DFT results

We ran r2SCAN meta-GGA on 1L-GeS in the SnS-type phase (under +2% uniaxial strain along the zigzag direction, armchair lattice constant fixed, relaxed from a polar initial structure) (remark: not checked against measurements) and found that its valence band maximum relative to the vacuum above is -5.362 eV and its conduction band minimum relative to the vacuum above is -3.241 eV. When three-coordinated Si bonded to one Ge, one O and one Si near the interface of HfO$_2$/SiO$_2$ on Si$_{0.5}$Ge$_{0.5}$(001) biaxially strained to Si (0.7 Å into the Si0.5Ge0.5 from interface 1, the upper (001) face of Si0.5Ge0.5 against SiO2, total charge 0, reaction: Si• + HF → Si-F + H) is calculated with LC-ωPBE (remark: one path at one site in one model; the released atom ends up bonded, not free; an end point may not be fully relaxed; not checked against measurements), the energy of the initial state relative to the neutral dangling bond alone and HF in the gas is -0.02 eV, the energy of the transition state relative to the neutral dangling bond alone and HF in the gas is 1.45 eV, the energy of the final state relative to the neutral dangling bond alone and HF in the gas is -0.70 eV and the reaction energy from separated reactants to separated products is -0.22 eV.